First-principles data

[r²SCAN] Y₂Cu₂In₃ in No. 12: unscreened free-carrier plasma energy ħω_p = 3.78 eV, lowest bare plasma energy over all polarisations = 3.16 eV, energy of the lowest-lying plasmon = 12.59 eV, −ε1/ε2 at 633 nm = 0.33, solar energy absorption of an opaque layer = 39 %, visible light transmission (VLT) through a 10 nm film = 27 %